{"formula": "ClF5", "sg": "I4", "xc": "r²SCAN+rVV10", "ρ [g/cm^3]": 2.75, "ΔE vs. competing phases [meV per atom]": -198, "energy of cohesion [eV per atom]": 1.68}